First-principles data

* Cl6Cs2FeLi (space group Fm-3m), (110) surface, 7.1 Å film: DFT (PBEsol) (remark: not the ground state) surface energy 0.16 J m-2